First-principles data

| formula | symmetry | case | measured | method | remark | result |
|---|---|---|---|---|---|---|
| MnFeNi2 | P4/mmm | - | - | SevenNet-0 (machine-learned potential) | without LO-TO splitting | highest zone-center phonon 239 cm-1 |
| B2 YCu(110) | - | d_slab = 12.1 Å | - | GGA-PBEsol | - | work function 3.30 eV |
| tetragonal tantalum niobium carbide TaNbC₂ | P4/mmm | - | - | GGA-PBE | - | bulk modulus 313 GPa |
| hexagonal Ti₄InC₂Sb | P6̄m2 | - | - | r²SCAN | - | density of states within about 0.4 eV of the Fermi level 0.488 states/eV per atom |
| MoN | I4/mmm | (110) surface, 6.0 Å film | - | PET-MAD-S 1.6 (machine-learned potential) | - | surface energy 2.11 J/m2 |
| Bi₅SbSeTe₈ | - | neutral Se antisite on the Te site (SeTe) (site 2 of 8) in a sheet, cell size N_atoms = 30 | - | GGA-PBEsol | doubtful: the reference from which the result counts may be unsound | electron affinity 4.69 eV |
| tetragonal SnSiO₄(110) | I4₁/amd | d_slab = 9.3 Å | - | GGA-PBE | - | electron affinity 6.16 eV |
| orthorhombic strontium arsenide Sr₃As₄(010) | Fdd2 | d_slab = 13.3 Å | - | PBE+D3 | - | computed band gap 0.66 eV |
| titanium monosilicide | - | (100) surface slab, ~7 Å thick, outermost Ti replaced by Hf | - | GGA-PBEsol | - | mean distance to the nearest neighbour 2.659 Å; height between the outermost atoms 5.734 Å; distance from a replaced site to the nearest atom of the rest of the film 2.714 Å |
| WMoS2Te2 | P3m1 | As substituting for S (next to 3 Mo), 1 in 8 | - | PBE+D3(BJ) | - | lattice constant a 3.332 Å; lattice constant c 12.63 Å; mean distance from the doped site to its 3 nearest neighbours 2.519 Å; change in volume per atom 0.040 % |
| tetragonal lanthanum nickel germanide LaNi₂Ge₂(100) | I4/mmm | d_slab = 8.3 Å | - | GGA-PBEsol | - | density of states within about 0.2 eV of the Fermi level 0.625 states/eV per atom |
| I-copper tungsten sulfide | - | nanosheet, 1 layer thick | - | r2SCAN+D3(BJ) | - | electron affinity 4.08 eV |
| rock-salt scandium(III) nitride(110) | - | d_slab = 7.9 Å | - | GGA-PBEsol | - | work function 3.21 eV |
| GeBiSb3Te7 | P3m1 | neutral Te vacancy (site 5 of 7), 36-atom cell, from the pure elements | - | LDA | doubtful: it includes the strain energy of another functional's geometry | formation energy 1.92 eV |
| cubic Sr₃AsBr₃ | Pm3̄m | - | - | LAK | - | volume 35.5 Å³/atom |
| Ga5NP3As | Imm2 | (100) surface, 5.6 Å film | - | r2SCAN+D4 | - | electron affinity 4.92 eV |
| Co2Ag | I4/mmm | (110) surface, 7.5 Å film | - | PET-OMat-S (machine-learned potential) | - | surface energy 1.51 J/m2 |
| hexagonal rhenium diboride | - | - | - | GGA-PBEsol | - | density of states within about 0.4 eV of the Fermi level 0.228 states/eV per atom |
| rhombohedral phosphorus(III) iodide | R3̄ | neutral vacant I site (VI), cell size N_atoms = 32 | - | HSE06@PBE | - | computed widest gap near the Fermi level 1.614 eV; computed gap between filled and empty levels 1.614 eV; net spin moment of the cell 1 μB; largest spin moment on one atom 0.285 μB |
| RuIr | R-3m | (11-20) surface, 6.8 Å film | - | GGA-PBE | - | surface energy 2.92 J/m2 |
| MoS2 | - | Fe substituting for Mo in a sheet, 25% Fe | - | PW91 | - | ionization potential 5.12 eV |
| D024 HfPd₃ | P6₃/mmc | neutral vacant Hf site (VHf) (site 2 of 2), cell size N_atoms = 32 | - | r²SCAN | - | mean outward shift of the defect site's first shell of neighbours -0.008 Å; largest shift of a host atom 0.076 Å |
| CdHgSeTe | R3m | (11-20) surface, 4.6 Å film | - | PW91 | - | computed smallest direct gap 1.810 eV |
| low cristobalite (silicon(IV) oxide) | - | - | formation enthalpy = -909 kJ/mol (α-cristobalite, 298 K) | PBE+D3(BJ) | - | formation energy -2.73 eV/atom |
| CsKAgGaF6 | F-43m | - | - | r²SCAN | doubtful: it includes the strain energy of another functional's geometry | formation energy -2.66 eV/atom |
| plumbous iodide | - | Tl substituting for Pb (TlPb) in a sheet, substituted fraction x = 1/12 | - | GGA-PBEsol | - | lattice constant a 4.530 Å; height between the outermost atoms 3.738 Å; mean distance from the doped site to its 6 nearest neighbours 3.196 Å; change in area per atom -0.409 % |
| SnGe7Si2 | Cm | neutral Sn vacancy, 40-atom cell | - | r²SCAN | - | density of states within about 0.4 eV of the Fermi level 0.155 states/eV per atom |
| KMgBi | - | (100) film, about 7 Å thick (on the ordered crystal's own axes) | - | GGA-PBEsol | - | computed band gap 0.41 eV |
| tetragonal hafnium titanium copper germanide HfTiCu₂Ge₂ | I4mm | - | - | GGA-PBEsol | - | volume 14.9 Å³/atom |
| CdSnPAs | R3m | - | - | GGA-PBEsol | - | lattice constant a 4.240 Å; lattice constant c 20.56 Å; density 5.245 g/cm³; mean distance to the nearest neighbour 2.561 Å; shortest distance between two atoms 2.550 Å |
| triclinic In₄B₂As₃P₃ | P1 | - | - | PET-OMAD-S (machine-learned potential) | - | bulk modulus 76 GPa |
| tetragonal lanthanum copper germanide LaCu₂Ge₂(100) | I4/mmm | d_slab = 4.2 Å | - | GGA-PBE | - | work function 3.92 eV |